First-principles data

With LAK on r2SCAN geometries, we obtain for an O atom (of a hydroxyl; neighbours Zn at 2.07 Å (which has 4 O), In at 2.19 Å (6 O), In at 2.29 Å (6 O); H at 0.987 Å; 0.99 Å from the defect) at interstitial H (charge -1; as a hydroxyl; nearest metals Zn at 2.4 Å, Zn at 2.4 Å, In at 2.7 Å, In at 2.7 Å and Ga at 2.7 Å) in a-InGaZnO (In:Ga:Zn = 5:1:3) (remark: such values missed their lab check; a learned potential made the glass; it may ionize in a larger cell; metals trap two of the electrons, and in HSE06 such forms are almost never as stable as charge +1) a NQCC C_Q for ¹⁷O of -5.03 MHz and an EFG tensor asymmetry of 0.49.
With r2SCAN-D4//PBE0-D3(BJ), we obtain for the gas-phase reaction Ta(NEt2)5 → TaH(NEt2)4 + EtN=CHMe (remark: not checked against measurements) a reaction enthalpy at 298 K of 120.7 kJ mol⁻¹.
With HSE06, we obtain for La3Ni4Si4 (Immm) (r2SCAN structure, axes a < b < c) a resistivity–mean free path product for transport along a, constant-λ approximation of 12.9 ×10⁻¹⁶ Ω m², a b-axis ρ₀λ figure of merit in the constant-mean-free-path approximation of 14.7 ×10⁻¹⁶ Ω m², a ρλ along the c axis at constant λ of 27.9 ×10⁻¹⁶ Ω m² and a constant-mean-free-path ρλ (harmonic mean over the three principal axes) of 16.5 ×10⁻¹⁶ Ω m².
Calculations on a free neutral Ir atom (lowest spin-unrestricted state found) with scalar-relativistic r2SCAN yield a highest occupied orbital energy of -5.71 eV.
With ωB97X-D3(BJ), we obtain for gaseous Sn(acac)2⁻ (doublet, anion of: bis(acetylacetonato)tin) a zero-point energy of 6.055 eV.
With scalar-relativistic LDA, we obtain for an isolated pair of neutral Ar and In atoms (lowest electronic state found, relative to the separate atoms) (remark: not checked against measurements) an interaction energy at a separation of 0.25 Å of 9210.6 eV, an interaction energy at a separation of 0.3 Å of 6150.0 eV, an interaction energy at a separation of 0.35 Å of 4180.2 eV, an interaction energy at a separation of 0.4 Å of 2928.3 eV, an interaction energy at a separation of 0.45 Å of 2121.2 eV and an interaction energy at a separation of 0.5 Å of 1578.9 eV.
Calculations on LaPtGa (Pnma) (r2SCAN structure, axes b < a < c) with r2SCAN with spin–orbit coupling yield a ballistic-limit conductance per cross-sectional area, current crossing the (111) plane of 0.305 ×10¹⁵ S/m².
Calculations on CH3CH(CH2)O adsorbed on Si/Ti-terminated C54-TiSi2(131) (axes a < b < c) with optB88-vdW//rev-vdW-DF2 (remark: the same calculation in rev-vdW-DF2 missed its lab check) yield a formation energy relative to CH4(g), H2O(g) and H2(g) of 0.49 eV.